1. the gas-phase dissociation Si2Cl6⁻ → Si(SiCl3)Cl2 + Cl⁻: ωB97M-V//ωB97X-D3(BJ) (remark: not checked against measurements) 0 K dissociation energy 2.27 eV
2. non-crystalline In–Ga–Zn oxide with [In]:[Ga]:[Zn] = 3:1:2, Zn atom (bonded to 4 O; 3.67 Å from the defect) at interstitial H (charge -1; as H on metal; nearest metals In at 1.8 Å, In at 2.0 Å, In at 2.8 Å, In at 3.0 Å and In at 3.4 Å): LAK on r2SCAN geometries (remark: such values missed their lab check; a learned potential made the glass; usually not the lowest form at this charge; includes a lasting rearrangement of the glass; the sign means little, as η is near 1) ⁶⁷Zn quadrupolar coupling constant C_Q 11.2 MHz